r²SCAN run on NaAg3Ga2 [P6/mmm] finished: ΔHf = -0.07 eV/atom
r2SCAN+rVV10 run on Ca3NF3 [Pm-3m] finished: ΔHf = -3.12 eV/atom
r2SCAN+rVV10 run on Cs3Ag3As2 [R-3m] finished: ΔHf = -0.44 eV/atom
rev-vdW-DF2 run on chalcopyrite ZnSnAs2 [I-42d] finished: ΔHf = -0.18 eV/atom [experiment: formation enthalpy = -58.6 kJ/mol]
r²SCAN run on NiAuSb4 [P21/c] finished: ΔHf = -0.12 eV/atom
r2SCAN+rVV10 run on AgCd2GaTe4 [Cm] finished: ΔHf = -0.37 eV/atom
r²SCAN run on Mg3Ni2Zn [Fd-3m] finished: ΔHf = -0.19 eV/atom
r²SCAN run on calcium scandate [Pmmn] finished: ΔHf = -3.62 eV/atom
r2SCAN+rVV10 run on Y3Te2S2 [C2/m] finished: ΔHf = -2.03 eV/atom
r²SCAN run on MgNi4Al8 [I4/mmm] finished: ΔHf = -0.46 eV/atom
r2SCAN+rVV10 run on bismuth scandate [R3c] finished: ΔHf = -2.61 eV/atom
r2SCAN+rVV10 run on RaMgF4 [Cmcm] finished: ΔHf = -4.03 eV/atom
r2SCAN+rVV10 run on AgBiOS [P4/nmm] finished: ΔHf = -0.75 eV/atom
r²SCAN run on CaLa2PtO6 [P21/c] finished: ΔHf = -2.78 eV/atom
r²SCAN run on NbMo3 [Fm-3m] finished: ΔHf = -0.09 eV/atom
r²SCAN run on Mn6Ni16As7 [Fm-3m] finished: ΔHf = -0.30 eV/atom